First-principles data

At the PBEsol level, the (100) surface of Zr4AgCu (space group C2/m) (film 11.4 angstroms in thickness) shows a surface energy of 2.4 J/m2.

According to r2SCAN+rVV10, the (010) surface of PdNiGaAs (space group Pmn21) (11.3 Å film) has a surface energy of 1.6 J/m2.

According to PBE, the (110) surface of InBi (space group F-43m) (film 11.9 angstroms in thickness) (remark: doubtful: it includes the strain energy of another functional's geometry) has a surface energy of 0.3 J/m2.

At the r2SCAN level, the (11-20) surface of Mo3CrN4 (space group P-6m2) (7.0 Å film) (remark: doubtful: it includes the strain energy of another functional's geometry) shows a surface energy of 2.5 J/m2.

According to rev-vdW-DF2, the (11-20) surface of FeCo2 (space group P-6m2) (film 7.3 angstroms in thickness) (remark: doubtful: it includes the strain energy of another functional's geometry) has a surface energy of 2.6 J/m2.

At the PET-MAD-S 1.6 (machine-learned potential) level, the (001) surface of baddeleyite-type TiO2 (film 10.0 angstroms in thickness) shows a surface energy of 0.8 J/m2. Experimentally, TiO2 (rutile, P42/mnm) has a mean surface energy of 2.2 J/m² (anhydrous surface).

At the SevenNet-0 (machine-learned potential) level, the (100) surface of BaSi (space group Cmcm) (film 5.0 angstroms in thickness) shows a surface energy of 0.4 J/m2.

At the PBEsol level, the (110) surface of CoPdNi (space group I4mm) (3.7 Å film) shows a surface energy of 2.3 J/m2.